Computed values

When CoFeO3 [Pnma] is calculated with r²SCAN+U, the modulus of rigidity is 107 GPa and the Young's modulus E is 277 GPa.